Relaxed structures from a DFT study of Mg on Si's site next to a vacancy of C in SiC (P63mc)

They can include metastable forms and reference structures, such as a clean host or a free molecule. Learned potentials proposed many of the starting structures, and made any amorphous part.

A periodic cell (C199MgSi199, charge +1, net moment 1 μB), relaxed in r2SCAN:
399
Lattice="15.3893 0 0 -7.6947 13.3275 0 0 0 20.1545" pbc="T T T"
C -0.001 0 1.89
C 3.077 0.001 1.888
C 6.154 0.001 1.887
C 12.31 0.001 1.89
C -1.54 2.666 1.887
C 1.539 2.667 1.89
C 4.614 2.667 1.888
C 7.689 2.668 1.881
C 10.769 2.666 1.887
C -3.08 5.334 1.886
C -0.001 5.332 1.89
C 3.076 5.332 1.889
C 6.153 5.333 1.888
C 9.23 5.333 1.884
C -1.537 8 1.882
C 1.538 7.997 1.889
C 4.615 7.998 1.889
C 7.692 7.998 1.888
C 10.767 8.001 1.88
C -6.158 10.664 1.887
C -3.079 10.663 1.886
C -0.001 10.663 1.887
C 3.077 10.663 1.889
C 6.154 10.663 1.889
C 1.537 13.325 1.882
Si 0.004 1.775 2.495
Si 3.08 1.776 2.514
Si 6.153 1.777 2.514
Si 9.221 1.774 2.502
Si 12.305 1.777 2.497
Si -1.542 4.448 2.497
Si 1.541 4.445 2.514
Si 4.616 4.444 2.517
Si 7.691 4.444 2.515
Si 10.765 4.448 2.511
Si -3.081 7.121 2.502
Si -0.002 7.113 2.515
Si 3.077 7.11 2.517
Si 6.154 7.109 2.518
Si 9.231 7.111 2.515
Si -4.618 9.776 2.514
Si -1.54 9.776 2.514
Si 1.537 9.775 2.517
Si 4.615 9.773 2.517
Si 7.693 9.774 2.517
Si -6.153 12.438 2.514
Si -3.078 12.439 2.516
Si -0.003 12.439 2.514
Si 3.073 12.439 2.515
Si 6.154 12.436 2.514
C 0.007 1.773 4.419
C 3.076 1.776 4.413
C 6.15 1.776 4.412
C 9.214 1.769 4.387
C 12.305 1.778 4.424
C -1.542 4.449 4.423
C 1.538 4.443 4.414
C 4.615 4.443 4.415
C 7.691 4.443 4.412
C 10.766 4.447 4.403
C -3.08 7.129 4.386
C -0.003 7.107 4.415
C 3.076 7.109 4.415
C 6.154 7.109 4.415
C 9.232 7.111 4.412
C -4.619 9.779 4.412
C -1.539 9.777 4.411
C 1.538 9.774 4.416
C 4.615 9.775 4.415
C 7.693 9.775 4.415
C -6.156 12.441 4.413
C -3.079 12.44 4.413
C -0.003 12.438 4.411
C 3.077 12.442 4.415
C 6.155 12.44 4.414
Si -1.53 2.661 4.899
Si 3.08 -0.001 5.037
Si 6.155 0 5.037
Si 9.228 0.001 5.033
Si 1.552 2.671 5.028
Si 4.617 2.667 5.036
Si 7.688 2.666 5.035
Si 10.741 2.671 5.02
Si 0.006 5.336 5.031
Si 3.081 5.334 5.036
Si 6.154 5.333 5.038
Si 9.228 5.334 5.037
Si 12.291 5.358 5.022
Si -4.621 8.002 5.035
Si -1.543 8.001 5.033
Si 1.538 7.998 5.036
Si 4.616 7.997 5.038
Si 7.693 7.997 5.038
Si -3.079 10.663 5.037
Si -0.001 10.663 5.036
Si 3.077 10.662 5.036
Si 6.155 10.658 5.036
Si 9.232 10.661 5.036
Si 4.616 13.32 5.031
Si 7.696 13.314 5.028
C 10.627 2.587 6.849
C -3.082 5.489 6.849
C 0.012 0.006 6.92
C 6.153 -0.001 6.926
C 12.316 0.021 6.922
C 1.54 2.652 6.919
C 4.609 2.663 6.926
C 7.672 2.665 6.924
C -0.016 5.316 6.921
C 3.075 5.329 6.928
C 6.151 5.333 6.927
C 9.228 5.334 6.925
C -4.628 8.016 6.924
C -1.535 8.013 6.923
C 1.535 7.994 6.927
C 4.615 7.997 6.928
C 7.691 7.999 6.927
C -6.157 10.67 6.926
C -3.078 10.664 6.926
C -0.003 10.664 6.925
C 3.078 10.667 6.927
C 6.156 10.665 6.928
C -4.614 13.326 6.926
C 1.526 13.315 6.923
Mg 12.459 3.469 7.514
Si 13.874 0.799 7.595
Si 1.556 0.879 7.568
Si 4.619 0.887 7.561
Si 7.69 0.891 7.561
Si 10.757 0.892 7.567
Si 0.089 3.578 7.594
Si 3.09 3.56 7.567
Si 6.148 3.558 7.562
Si 9.227 3.557 7.56
Si -1.553 6.23 7.565
Si 1.549 6.22 7.569
Si 4.619 6.222 7.562
Si 7.693 6.221 7.56
Si 10.769 6.222 7.558
Si -3.083 8.887 7.56
Si 0.002 8.889 7.565
Si 3.081 8.883 7.563
Si 6.155 8.882 7.562
Si 9.227 8.889 7.562
Si -4.614 11.549 7.561
Si 1.537 11.546 7.566
Si 4.621 11.541 7.569
Si 7.696 11.537 7.567
Si -1.54 11.551 7.561
C 1.545 0.884 9.455
C 4.619 0.888 9.455
C 7.695 0.889 9.454
C 10.772 0.89 9.454
C 13.859 0.894 9.458
C -0.001 3.543 9.457
C 3.078 3.552 9.456
C 6.156 3.554 9.455
C 9.239 3.552 9.454
C -1.541 6.219 9.453
C 1.538 6.217 9.455
C 4.616 6.219 9.455
C 7.695 6.219 9.454
C 10.777 6.215 9.453
C -3.078 8.884 9.454
C 0 8.885 9.456
C 3.078 8.885 9.455
C 6.155 8.886 9.455
C 9.234 8.884 9.455
C -4.615 11.549 9.454
C 1.539 11.55 9.456
C -1.538 11.55 9.455
C 4.618 11.552 9.456
C 7.697 11.551 9.456
C 12.333 3.539 9.587
Si 6.159 -0.001 10.08
Si 9.232 0.003 10.082
Si 12.3 0.001 10.082
Si 1.55 2.654 10.089
Si 4.623 2.664 10.082
Si 7.701 2.667 10.079
Si 10.794 2.677 10.09
Si 13.832 2.675 10.12
Si -0.008 5.34 10.081
Si 3.08 5.331 10.084
Si 6.158 5.331 10.08
Si 9.238 5.329 10.076
Si 12.311 5.305 10.089
Si -1.542 7.995 10.081
Si 1.538 7.998 10.082
Si 4.617 7.996 10.081
Si 7.696 7.994 10.08
Si 10.774 7.989 10.079
Si -6.151 10.657 10.082
Si -3.076 10.659 10.08
Si -0.001 10.662 10.081
Si 3.076 10.661 10.082
Si 6.157 10.66 10.084
Si -7.68 13.323 10.089
Si -4.608 13.322 10.083
C 0.003 -0.001 11.971
C 6.157 -0.001 11.967
C 9.233 0 11.969
C 12.315 0.003 11.966
C -1.519 2.654 11.999
C 1.541 2.663 11.97
C 4.618 2.665 11.968
C 7.695 2.665 11.968
C 10.763 2.659 11.985
C -3.077 5.342 11.984
C -0.001 5.326 11.966
C 3.078 5.33 11.968
C 6.156 5.331 11.967
C 9.235 5.33 11.966
C -4.616 7.996 11.967
C -1.539 7.996 11.968
C 1.539 7.995 11.967
C 4.617 7.996 11.967
C 7.695 7.996 11.967
C -6.155 10.661 11.968
C -3.077 10.661 11.967
C 0 10.661 11.968
C 3.079 10.662 11.967
C 6.157 10.662 11.968
C -4.615 13.326 11.968
Si 0.007 1.773 12.616
Si 3.083 1.775 12.601
Si 6.158 1.777 12.599
Si 9.232 1.777 12.606
Si 12.31 1.78 12.606
Si -1.543 4.441 12.606
Si 1.54 4.442 12.6
Si 4.619 4.442 12.599
Si 7.697 4.442 12.598
Si 10.774 4.441 12.602
Si -3.079 7.109 12.606
Si -0.001 7.108 12.598
Si 3.079 7.108 12.599
Si 6.157 7.107 12.599
Si 9.235 7.106 12.598
Si -4.616 9.771 12.599
Si -1.538 9.772 12.599
Si 1.539 9.773 12.599
Si 4.617 9.773 12.599
Si 7.696 9.772 12.599
Si -6.152 12.435 12.601
Si -3.075 12.437 12.599
Si 0.001 12.438 12.599
Si 3.077 12.44 12.598
Si 6.157 12.438 12.6
C 0.007 1.773 14.505
C 3.079 1.776 14.494
C 6.156 1.777 14.493
C 9.23 1.775 14.5
C 12.312 1.776 14.5
C -1.538 4.442 14.499
C 1.539 4.441 14.494
C 4.617 4.442 14.493
C 7.695 4.442 14.493
C 10.772 4.443 14.498
C -3.078 7.112 14.5
C 0 7.107 14.493
C 3.078 7.107 14.493
C 6.156 7.108 14.493
C 9.234 7.108 14.493
C -4.617 9.773 14.493
C -1.538 9.773 14.493
C 1.539 9.773 14.493
C 4.617 9.773 14.493
C 7.695 9.773 14.493
C -6.155 12.438 14.494
C -3.077 12.438 14.493
C 0 12.438 14.493
C 3.079 12.439 14.493
C 6.157 12.439 14.494
Si 3.079 -0.001 15.116
Si 6.156 0 15.116
Si 9.233 0 15.117
Si 12.312 0 15.118
Si -1.537 2.664 15.118
Si 1.542 2.665 15.12
Si 4.618 2.665 15.116
Si 7.694 2.665 15.118
Si 10.771 2.665 15.117
Si -3.079 5.332 15.117
Si 0 5.331 15.117
Si 3.078 5.331 15.116
Si 6.156 5.331 15.115
Si 9.233 5.331 15.116
Si -4.617 7.997 15.117
Si -1.539 7.997 15.117
Si 1.539 7.996 15.115
Si 4.617 7.996 15.116
Si 7.695 7.996 15.115
Si -6.155 10.661 15.116
Si -3.078 10.661 15.115
Si 0 10.662 15.115
Si 3.078 10.662 15.115
Si 6.156 10.662 15.116
Si -7.692 13.325 15.12
C 3.078 0 17.005
C 6.155 0 17.005
C 9.233 -0.001 17.006
C 12.311 -0.001 17.007
C -1.539 2.665 17.008
C 1.54 2.666 17.008
C 4.616 2.666 17.005
C 7.693 2.666 17.006
C 10.772 2.665 17.007
C -3.078 5.332 17.007
C 0.001 5.331 17.007
C 3.078 5.331 17.006
C 6.155 5.332 17.005
C 9.232 5.332 17.006
C -4.618 7.997 17.006
C -1.538 7.997 17.006
C 1.539 7.996 17.005
C 4.616 7.997 17.005
C 7.694 7.997 17.004
C -6.156 10.662 17.005
C -3.078 10.662 17.005
C 0 10.662 17.004
C 3.078 10.662 17.005
C 6.155 10.662 17.006
C -7.695 13.326 17.009
Si 1.539 0.888 17.634
Si 4.617 0.889 17.634
Si 7.694 0.889 17.633
Si 10.772 0.888 17.633
Si 13.85 0.888 17.634
Si 0.001 3.555 17.634
Si 3.079 3.555 17.635
Si 6.155 3.555 17.633
Si 9.232 3.555 17.633
Si 12.31 3.555 17.632
Si -1.539 6.22 17.633
Si 1.539 6.22 17.634
Si 4.616 6.22 17.634
Si 7.693 6.22 17.634
Si 10.771 6.22 17.633
Si -3.078 8.885 17.633
Si 0 8.886 17.633
Si 3.078 8.885 17.634
Si 6.155 8.885 17.634
Si 9.232 8.885 17.633
Si 1.539 11.55 17.633
Si 4.616 11.55 17.634
Si 7.694 11.549 17.635
Si -4.617 11.55 17.634
Si -1.539 11.551 17.633
C 1.538 0.889 19.532
C 4.616 0.889 19.53
C 7.693 0.889 19.529
C 10.772 0.888 19.53
C 13.849 0.888 19.532
C 0 3.555 19.532
C 3.077 3.555 19.532
C 6.153 3.556 19.529
C 9.232 3.555 19.53
C 12.31 3.555 19.53
C -1.539 6.22 19.53
C 1.538 6.22 19.532
C 4.615 6.221 19.531
C 7.692 6.221 19.53
C 10.771 6.221 19.53
C -3.079 8.886 19.529
C 0.001 8.886 19.529
C 3.077 8.886 19.531
C 6.154 8.886 19.531
C 9.231 8.887 19.529
C 1.538 11.549 19.529
C -4.618 11.551 19.53
C -1.54 11.551 19.53
C 4.616 11.551 19.532
C 7.693 11.551 19.532
Si 0 -0.001 20.148
Si 12.309 0 20.148
Si -1.54 2.666 20.142
Si 1.54 2.666 20.148
Si 7.691 2.667 20.147
Si 10.77 2.666 20.146
Si -3.079 5.333 20.146
Si -0.001 5.333 20.148
Si 9.231 5.333 20.149
Si -1.538 7.999 20.147
Si 10.769 7.999 20.147
Si 1.537 13.326 20.147
Si 3.078 0 20.15
Si 6.155 0 20.15
Si 4.616 2.666 20.151
Si 3.078 5.333 20.151
Si 6.154 5.332 20.151
Si 1.538 7.998 20.151
Si 4.616 7.997 20.152
Si 7.693 7.997 20.151
Si -6.157 10.662 20.151
Si -3.078 10.663 20.15
Si -0.001 10.663 20.15
Si 3.076 10.662 20.152
Si 6.154 10.662 20.152

A periodic cell (C199MgSi199), relaxed in r2SCAN:
399
Lattice="15.3893 0 0 -7.6947 13.3275 0 0 0 20.1545" pbc="T T T"
Si 3.077 0 -0.002
Si 6.155 0.001 -0.001
Si 9.233 0.001 -0.001
Si 12.311 0 -0.002
Si -1.539 2.667 -0.001
Si 1.538 2.667 -0.001
Si 4.616 2.667 -0.001
Si 7.694 2.667 -0.001
Si 10.772 2.667 -0.001
Si -3.078 5.332 0
Si -0.001 5.332 -0.001
Si 3.077 5.332 0
Si 6.156 5.332 0
Si 9.233 5.332 0
Si -4.617 7.997 -0.001
Si -1.54 7.997 -0.001
Si 1.538 7.997 -0.001
Si 4.616 7.997 -0.001
Si 7.694 7.997 -0.002
Si -6.156 10.662 -0.002
Si -3.079 10.662 -0.001
Si -0.001 10.661 0
Si 3.078 10.662 -0.001
Si 6.155 10.662 -0.002
C -0.001 0 1.888
C 3.077 0 1.888
C 6.155 0.001 1.891
C 9.233 0.001 1.891
C 12.311 0 1.888
C -1.539 2.666 1.887
C 1.537 2.666 1.887
C 4.616 2.666 1.89
C 7.694 2.666 1.89
C 10.772 2.666 1.89
C -3.078 5.332 1.889
C -0.001 5.332 1.889
C 3.077 5.332 1.889
C 6.156 5.332 1.89
C 9.232 5.332 1.89
C -4.617 7.998 1.888
C -1.54 7.997 1.889
C 1.538 7.997 1.889
C 4.616 7.998 1.888
C 7.694 7.998 1.887
C -6.156 10.663 1.888
C -3.079 10.663 1.89
C -0.001 10.662 1.89
C 3.077 10.663 1.89
C 6.155 10.663 1.888
Si -0.001 1.778 2.517
Si 3.075 1.777 2.516
Si 6.155 1.779 2.518
Si 9.233 1.779 2.518
Si 12.313 1.777 2.516
Si -1.539 4.443 2.519
Si 1.538 4.443 2.519
Si 4.615 4.444 2.519
Si 7.694 4.442 2.521
Si 10.773 4.444 2.519
Si -3.079 7.108 2.519
Si -0.001 7.108 2.519
Si 3.078 7.108 2.519
Si 6.156 7.11 2.517
Si 9.233 7.11 2.517
Si -4.618 9.774 2.518
Si -1.54 9.773 2.518
Si 1.539 9.773 2.518
Si 4.617 9.774 2.518
Si 7.694 9.774 2.518
Si -6.157 12.439 2.518
Si -3.079 12.44 2.516
Si -0.001 12.439 2.515
Si 3.078 12.44 2.517
Si 6.156 12.439 2.518
C -0.001 1.777 4.412
C 3.074 1.776 4.408
C 6.156 1.778 4.418
C 9.232 1.778 4.418
C 12.314 1.776 4.408
C -1.539 4.443 4.415
C 1.538 4.443 4.415
C 4.615 4.444 4.412
C 7.694 4.441 4.421
C 10.773 4.443 4.412
C -3.079 7.109 4.415
C -0.001 7.108 4.415
C 3.078 7.109 4.415
C 6.155 7.112 4.41
C 9.233 7.112 4.41
C -4.617 9.775 4.414
C -1.54 9.774 4.415
C 1.539 9.774 4.415
C 4.616 9.775 4.414
C 7.694 9.775 4.414
C -6.157 12.439 4.414
C -3.079 12.44 4.418
C -0.001 12.438 4.416
C 3.077 12.44 4.418
C 6.155 12.439 4.414
Si -0.001 0.001 5.036
Si 3.073 0.003 5.035
Si 6.155 0.002 5.022
Si 9.233 0.002 5.022
Si 12.315 0.003 5.035
Si -1.538 2.666 5.036
Si 1.537 2.666 5.036
Si 4.608 2.667 5.032
Si 7.694 2.666 5.043
Si 10.78 2.667 5.032
Si -3.079 5.331 5.04
Si -0.001 5.331 5.039
Si 3.078 5.331 5.04
Si 6.153 5.337 5.037
Si 9.235 5.337 5.037
Si -4.618 7.997 5.038
Si -1.54 7.995 5.038
Si 1.539 7.995 5.038
Si 4.617 7.997 5.038
Si 7.694 7.997 5.038
Si -6.157 10.663 5.037
Si -3.08 10.661 5.035
Si -0.001 10.658 5.033
Si 3.079 10.661 5.035
Si 6.156 10.662 5.037
C -0.001 0 6.926
C 3.076 0 6.926
C 12.312 0 6.926
C -1.537 2.665 6.924
C 1.535 2.665 6.924
C 4.604 2.661 6.908
C 10.784 2.661 6.908
C -3.079 5.331 6.929
C -0.001 5.332 6.928
C 3.078 5.331 6.929
C 6.154 5.341 6.911
C 9.234 5.341 6.911
C -4.617 8 6.925
C -1.54 7.997 6.927
C 1.539 7.997 6.927
C 4.615 8 6.925
C 7.694 7.999 6.926
C -6.156 10.663 6.927
C -3.079 10.663 6.926
C -0.001 10.66 6.926
C 3.078 10.663 6.926
C 6.155 10.663 6.927
C -1.543 13.323 6.937
C 1.541 13.323 6.937
C 7.694 2.674 6.967
Si 4.606 0.902 7.547
Si 7.694 0.882 7.469
Si 10.783 0.901 7.547
Si -1.541 11.539 7.549
Si 1.54 11.539 7.549
Si 1.536 0.892 7.555
Si 13.852 0.892 7.555
Si -0.001 3.554 7.559
Si 3.072 3.554 7.563
Si 6.117 3.576 7.576
Si 9.272 3.576 7.576
Si 12.316 3.554 7.563
Si -1.54 6.218 7.56
Si 1.539 6.218 7.56
Si 4.618 6.222 7.563
Si 7.694 6.216 7.557
Si 10.77 6.222 7.563
Si -3.08 8.884 7.557
Si -0.001 8.879 7.557
Si 3.079 8.884 7.557
Si 6.156 8.884 7.558
Si 9.232 8.884 7.558
Si -4.62 11.552 7.556
Si 4.619 11.552 7.556
Si 7.694 11.551 7.557
C 4.622 0.903 9.444
C 10.766 0.903 9.444
C 6.002 3.625 9.387
C 9.386 3.624 9.387
C 7.694 6.215 9.449
C -1.529 11.552 9.445
C 1.528 11.551 9.446
C 1.538 0.891 9.452
C 13.85 0.891 9.452
C -0.001 3.555 9.454
C 3.04 3.552 9.457
C 12.348 3.552 9.457
C -1.537 6.224 9.454
C 1.535 6.224 9.454
C 4.604 6.246 9.456
C 10.784 6.246 9.456
C -3.071 8.896 9.452
C -0.001 8.887 9.454
C 3.07 8.896 9.452
C 6.155 8.888 9.453
C 9.233 8.888 9.453
C -4.617 11.553 9.453
C 4.616 11.553 9.453
C 7.694 11.551 9.453
Mg 7.694 2.586 10.014
Si -1.528 2.671 10.081
Si 1.527 2.671 10.081
Si 4.604 2.704 10.072
Si 10.784 2.704 10.072
Si -3.078 5.334 10.075
Si -0.001 5.332 10.077
Si 3.077 5.333 10.075
Si 6.144 5.316 10.065
Si 9.244 5.316 10.065
Si -4.615 8.003 10.079
Si -1.54 7.996 10.078
Si 1.538 7.996 10.078
Si 4.614 8.003 10.079
Si 7.694 7.986 10.074
Si -3.089 10.659 10.082
Si -0.001 10.65 10.087
Si 3.088 10.659 10.082
Si 6.159 10.659 10.078
Si 9.23 10.659 10.078
Si -4.626 13.324 10.082
Si -1.611 13.284 10.099
Si 1.611 13.283 10.1
Si 4.625 13.324 10.082
Si 7.694 13.324 10.08
C -0.001 0.001 11.967
C 3.078 0.002 11.966
C 6.168 0.009 11.961
C 9.22 0.009 11.961
C 12.31 0.002 11.966
C -1.536 2.664 11.97
C 1.535 2.664 11.97
C 4.614 2.666 11.968
C 10.774 2.666 11.968
C -3.078 5.331 11.966
C -0.001 5.332 11.966
C 3.077 5.331 11.966
C 6.156 5.327 11.964
C 9.233 5.327 11.964
C -4.617 7.999 11.968
C -1.54 7.998 11.967
C 1.538 7.998 11.967
C 4.616 7.999 11.968
C 7.694 7.995 11.965
C -6.156 10.663 11.966
C -3.077 10.665 11.966
C -0.001 10.662 11.968
C 3.076 10.665 11.966
C 6.155 10.663 11.966
C 7.694 2.646 12.112
Si -0.001 1.779 12.602
Si 3.08 1.785 12.598
Si 6.169 1.802 12.617
Si 9.219 1.802 12.617
Si 12.308 1.785 12.598
Si -1.541 4.443 12.597
Si 1.54 4.443 12.597
Si 4.621 4.442 12.596
Si 7.694 4.417 12.597
Si 10.767 4.442 12.596
Si -3.081 7.106 12.596
Si -0.001 7.107 12.597
Si 3.079 7.106 12.596
Si 6.157 7.098 12.593
Si 9.231 7.098 12.593
Si -4.621 9.771 12.599
Si -1.541 9.77 12.6
Si 1.539 9.77 12.6
Si 4.619 9.771 12.599
Si 7.694 9.769 12.596
Si -6.158 12.439 12.599
Si -3.086 12.438 12.598
Si -0.001 12.436 12.603
Si 3.085 12.438 12.598
Si 6.157 12.439 12.599
C -0.001 1.777 14.496
C 3.074 1.778 14.494
C 6.137 1.767 14.516
C 9.251 1.767 14.516
C 12.314 1.778 14.495
C -1.539 4.443 14.494
C 1.538 4.443 14.494
C 4.617 4.442 14.496
C 10.771 4.442 14.496
C 7.694 4.455 14.507
C -3.078 7.108 14.493
C -0.001 7.109 14.493
C 3.077 7.108 14.493
C 6.154 7.109 14.492
C 9.234 7.109 14.492
C -4.617 9.775 14.493
C -1.539 9.774 14.493
C 1.538 9.774 14.493
C 4.616 9.775 14.493
C 7.694 9.774 14.492
C -6.156 12.439 14.493
C -3.077 12.439 14.49
C -0.001 12.443 14.494
C 3.076 12.439 14.49
C 6.155 12.439 14.493
Si -0.001 0.001 15.117
Si 3.076 0.003 15.115
Si 6.152 0.004 15.125
Si 9.236 0.004 15.125
Si 12.312 0.003 15.115
Si -1.539 2.667 15.117
Si 1.538 2.667 15.117
Si 4.613 2.665 15.124
Si 7.694 2.666 15.105
Si 10.775 2.665 15.124
Si -0.001 5.331 15.116
Si 3.08 5.33 15.116
Si 6.158 5.332 15.118
Si 9.23 5.332 15.119
Si 12.309 5.33 15.116
Si -1.54 7.995 15.116
Si 1.539 7.995 15.116
Si 4.618 7.995 15.115
Si 7.694 7.994 15.113
Si 10.771 7.995 15.115
Si -6.157 10.662 15.116
Si -3.079 10.661 15.116
Si -0.001 10.664 15.117
Si 3.077 10.661 15.116
Si 6.156 10.662 15.116
C -0.001 0 17.005
C 3.078 0 17.005
C 12.31 0 17.005
C -1.539 2.667 17.007
C 1.538 2.667 17.007
C 4.613 2.668 17.013
C 7.694 2.665 17.005
C 10.775 2.668 17.013
C -3.078 5.332 17.007
C -0.001 5.332 17.005
C 3.077 5.332 17.007
C 6.153 5.333 17.01
C 9.235 5.333 17.01
C -4.617 7.997 17.005
C -1.539 7.997 17.005
C 1.538 7.997 17.005
C 4.616 7.997 17.005
C 7.694 7.997 17.005
C -6.156 10.662 17.005
C -3.078 10.663 17.005
C -0.001 10.662 17.006
C 3.077 10.663 17.005
C 6.155 10.662 17.005
C -1.539 13.324 17.012
C 1.538 13.324 17.012
Si 1.539 0.89 17.635
Si 4.616 0.89 17.637
Si 7.694 0.891 17.636
Si 10.772 0.89 17.637
Si 13.85 0.89 17.635
Si -0.001 3.555 17.635
Si 3.077 3.556 17.638
Si 6.156 3.555 17.635
Si 9.232 3.555 17.635
Si 12.311 3.556 17.638
Si -1.54 6.22 17.635
Si 1.538 6.22 17.635
Si 4.616 6.219 17.637
Si 7.694 6.219 17.636
Si 10.772 6.219 17.637
Si -3.079 8.885 17.634
Si -0.001 8.885 17.635
Si 3.078 8.885 17.634
Si 6.155 8.884 17.634
Si 9.233 8.884 17.634
Si -1.539 11.55 17.638
Si -4.618 11.551 17.634
Si 1.538 11.55 17.638
Si 4.616 11.551 17.634
Si 7.694 11.551 17.635
C 1.539 0.889 19.531
C 4.616 0.889 19.533
C 7.694 0.889 19.533
C 10.772 0.889 19.533
C 13.849 0.889 19.531
C -0.001 3.555 19.531
C 3.076 3.555 19.534
C 6.155 3.555 19.533
C 9.233 3.555 19.533
C 12.312 3.555 19.534
C -1.539 6.221 19.531
C 1.538 6.221 19.531
C 4.616 6.22 19.533
C 7.694 6.22 19.532
C 10.773 6.22 19.533
C -3.078 8.886 19.531
C -0.001 8.885 19.531
C 3.077 8.886 19.531
C 6.155 8.886 19.53
C 9.233 8.886 19.53
C -1.539 11.55 19.534
C 1.538 11.55 19.534
C -4.617 11.551 19.53
C 4.616 11.551 19.531
C 7.694 11.551 19.53
Si -0.001 0 20.152
